First-principles data

Compound  System  Method  Remark  d_min(Cl_molecule–H_inhibitor) [Å]  Elevation of the precursor's Mo above the highest non-hydrogen atom of the undisturbed layer [Å]  net molecular charge in the adsorbed state (Bader partitioning) [e]
clean Co(0001) surface  MoCl5 adsorbed on a full inhibitor layer of acetylacetone (enol) (bound by Hacac → C5H7O2* + ½ H2; 2.7 per nm²), lateral cell area: 1.47 nm²  r2SCAN+rVV10  the adsorbed precursor is ionized, so this holds only at about one per cell; the inhibitors move aside, over an unknown barrier  2.50  3.1  -0.88
clean W(110) surface  MoO2Cl2 adsorbed on a full inhibitor layer of 3-hexyne (bound by hexyne → C6H9* + ½ H2; 3.4 per nm²), lateral cell area: 1.48 nm²  r2SCAN+rVV10  -  2.88  2.3  -0.34